Calculated properties

* lithium cobalt nitride (LiCoN) in Pmma, No. 51: r²SCAN K0 91 GPa
* Pt-Pb compound PtPb2 in I4/mcm, No. 140: r2SCAN+rVV10 K0 89 GPa
* half-Heusler SnPdZr: r2SCAN+rVV10 K0 133 GPa
* CuB2O4 in I-42d: r2SCAN+U K0 190 GPa
* scandium ruthenium telluride (Sc7Ru2Te2) in Imm2, No. 44: r2SCAN+rVV10 K0 83 GPa
* manganese indium aluminum phosphide (MnIn17Al18P36) in Pm, No. 6: PBEsol K0 76 GPa
* La4Si3 in I-43d: PBEsol K0 54 GPa
* Ca-Pd-Sn compound Ca3Pd6Sn5 in Pmmn, No. 59: r²SCAN K0 89 GPa
* magnesium zinc selenide (Mg3ZnSe4) in P-43m, No. 215: r2SCAN+rVV10 K0 54 GPa
* Zr-Cu-Al compound Zr2CuAl5 in I4/mmm, No. 139: r²SCAN K0 116 GPa
* cesium samarium cadmium selenide (CsSmCdSe3) in Cmcm, No. 63: r2SCAN+rVV10 K0 26 GPa
* neodymium iron oxide (Nd3FeO6) in Cmc21, No. 36: r²SCAN K0 136 GPa
* YNi3ZnAl in P-62m: r²SCAN K0 134 GPa
* TbSeO3I in Pnma, No. 62: r2SCAN+rVV10 K0 45 GPa
* radium hafnium oxide (RaHfO3) in Pm-3m, No. 221: r²SCAN K0 168 GPa
* titanium tin sulfide (TiSn2S4) in Pbam, No. 55: r2SCAN+rVV10 K0 25 GPa